DFT results

1. H-passivated Si(111) (one H per top Si) after 5.2 per nm² of H-to-Cl exchange, one impact of a neutral 50 eV Ar atom, normal incidence at 0 K, aimed 0.1 Å off the highest Si, the path missing an H 1.5 Å above the top by 0.10 Å and a top-level Si by 0.10 Å, z measured downward from the host's highest atom, negative above it: r2SCAN molecular dynamics (remark: one trajectory, not a mean) kinetic energy of the substrate at t = 432.4 fs 2.94 eV